* gas-phase dissociative ionization e⁻ + AlH(iBu) → Al(iBu) + H⁺ + 2 e⁻: r²SCAN-D4//ωB97X-D3(BJ) (remark: not checked against measurements) thermodynamic energy threshold E_thr at 0 K 15.89 eV
* Os2Al3-type Ru2Al3(110) / 4 atomic planes of hcp Ru(0001) / Os2Al3-type Ru2Al3(110) junction, lowest layer named first, shared in-plane supercell holding 3:15:3 surface cells, peak strain 2.3%, angle between close-packed rows across the lower interface 25°, across the upper 25°: r2SCAN (remark: an idealized interface) interlayer spacing (between the Ru and the upper Ru2Al3) 2.31 Å, smallest nearest-neighbour Ru–Al separation between ruthenium and the upper Ru2Al3 crystal 2.46 Å, shortest Ru-Ru distance (between the Ru and the upper Ru2Al3) 2.51 Å
* gas-phase ion-pair formation e⁻ + Sb(vinyl)2 → Sb(vinyl)⁺ + C2H3⁻ + e⁻: ωB97M-V//ωB97X-D3(BJ) (remark: not checked against measurements) thermodynamic energy threshold E_thr at 0 K 9.81 eV
* parallel bilayer InSe at the midpoint of the sliding path from AbbA BccB to AbbA CaaC, 8 GPa out-of-plane compression, bottom-to-top site notation, anions capitalized: r²SCAN+rVV10 (remark: not checked against measurements) energy (enthalpy) relative to AbbA BccB stacking 108.93 meV per unit cell, interlayer spacing d (between the facing atomic planes) 2.569 Å